First-principles data

- gaseous SeCl, name: selenium monochloride: PBE0-D3(BJ)//ωB97X-D3(BJ) (remark: this method's mean absolute error is over its lab check's limit) adiabatic electron affinity 2.34 eV
- gaseous InH2(C2H4), name: (ethylene)dihydridoindium: ωB97M-V//ωB97X-D3(BJ) (remark: not checked against measurements) adiabatic electron affinity 1.07 eV
- gaseous Si(nPr)Cl3, name: trichloro(propyl)silane: r²SCAN-D4//ωB97X-D3(BJ) (remark: this method's mean absolute error is over its lab check's limit) adiabatic electron affinity 0.46 eV
- gaseous CH2SH, name: sulfanylmethyl radical: r²SCAN-D4//ωB97X-D3(BJ) (remark: this method's mean absolute error is over its lab check's limit) adiabatic electron affinity 0.40 eV
- gaseous MeNO2, name: nitromethane: PBE0-D3(BJ)//ωB97X-D3(BJ) (remark: this method's mean absolute error is over its lab check's limit) adiabatic electron affinity 0.24 eV
- gaseous c-Si5H10, name: cyclopentasilane: PBE0-D3(BJ)//ωB97X-D3(BJ) (remark: this method's mean absolute error is over its lab check's limit) adiabatic electron affinity 0.42 eV
- gaseous Zr(MeCp)2(OMe), name: methoxobis(methylcyclopentadienyl)zirconium: B2GP-PLYP-D3(BJ)//ωB97X-D3(BJ) (remark: not checked against measurements; more diffuse functions might bind the anion more) adiabatic electron affinity 0.17 eV, anion vertical detachment energy 0.26 eV
- gaseous CH3CHNC(CH3)NCH(CH3)2: ωB97M-V//ωB97X-D3(BJ) (remark: not checked against measurements; the ion is at best metastable) adiabatic electron affinity -0.02 eV
- gaseous Si(iBu)F3, name: trifluoro(isobutyl)silane: r²SCAN-D4//ωB97X-D3(BJ) (remark: this method's mean absolute error is over its lab check's limit; the ion is at best metastable; a dipole-bound anion wouldn't show in this basis) adiabatic electron affinity -0.68 eV
- gaseous CO2, name: carbon dioxide: B2GP-PLYP-D3(BJ)//ωB97X-D3(BJ) (remark: not checked against measurements; the ion is at best metastable) adiabatic electron affinity -0.57 eV, anion vertical detachment energy 1.00 eV
- gaseous GaMe(PH3), name: methyl(phosphine)gallium: ωB97M-V//ωB97X-D3(BJ) (remark: not checked against measurements; a structure keeps a stray imaginary mode; more diffuse functions might bind the anion more; the ion is at best metastable) adiabatic electron affinity -0.15 eV, anion vertical detachment energy 0.06 eV
- gaseous AsH2(CF3), name: (trifluoromethyl)arsine: B2GP-PLYP-D3(BJ)//ωB97X-D3(BJ) (remark: not checked against measurements; the ion is at best metastable) adiabatic electron affinity -0.29 eV, anion vertical detachment energy 1.27 eV